{"compound": "Si4O5N2 on (001) silicon", "system": "Si atom (bonded to 1 O at 1.61 Å, 2 N at 1.74 to 1.76 Å and 1 Cl at 2.04 Å; bonded to the added Cl; 1.8 Å into the amorphous Si4O5N2 from the interface) at a Si dangling bond (backed by two N and one O) with added Cl (charge 0; 2.3 Å into the amorphous Si4O5N2 from the interface) in a stack", "method": "PBEsol ΔSCF on HSE06 geometries", "remark": "atoms' shifts narrowly missed their lab check; one small model of the interface; the frozen core made Si's shifts 12% too large in test molecules; includes this model's interface dipole", "core-level Si 2p binding-energy shift (relative to the mean line inside the Si without the defect) [eV]": 3.16, "initial-state part of the Si 2p shift (relative to the mean line inside the Si without the defect) [eV]": 1.70, "final-state (screening) part of the Si 2p shift (relative to the mean line inside the Si without the defect) [eV]": 1.46}
{"compound": "monoclinic HfO2(001) on amorphous SiO2", "system": "Si atom (bonded to 4 O at 1.56 to 1.79 Å; 3.5 Å from the defect's centre; 2.9 Å into the amorphous SiO2 from the interface) at an O vacancy (charge +2; 3.4 Å into the amorphous SiO2 from the interface) in a stack", "method": "PBEsol ΔSCF on HSE06 geometries", "remark": "atoms' shifts narrowly missed their lab check; one small model of the interface; atoms move off their sites; the frozen core made Si's shifts 12% too large in test molecules", "core-level Si 2p binding-energy shift (relative to the same atom without the defect) [eV]": 0.99, "initial-state part of the Si 2p shift (relative to the same atom without the defect) [eV]": 1.10, "final-state (screening) part of the Si 2p shift (relative to the same atom without the defect) [eV]": -0.11}
{"compound": "SiO2/4H-SiC(11-20) interface", "system": "Si atom (bonded to 3 C at 1.82 to 1.84 Å; 2.1 Å from the defect's centre; 6.9 Å into the 4H-SiC from the interface) at a C vacancy (charge +2; 6.9 Å into the 4H-SiC from the interface) in a stack", "method": "HSE06 ΔSCF", "remark": "atoms' shifts narrowly missed their lab check; one small model of the interface; the frozen core made Si's shifts 12% too large in test molecules", "core-level Si 2p binding-energy shift (relative to the mean line inside the 4H-SiC without the defect) [eV]": 1.11}
{"compound": "h-BN", "system": "nitrogen vacancy next to boron-site silicon, at the measured lattice, charge -2, atom: Si with 2 N at 1.93 to 1.96 Å and 3 B at 1.94 to 2.29 Å, part of the defect", "method": "HSE06 ΔSCF on r2SCAN geometries", "remark": "such values missed their lab check; the frozen core may make Si's shifts 10 to 20% too large", "core-level Si 2p binding-energy shift (relative to Si on B's site at charge +1) [eV]": -6.39}